At the r²SCAN+rVV10 level, PdAgTi4Zr6 (I4/mmm) shows a N(E) within ~0.4 eV of E_F of 1.051 states/eV per atom.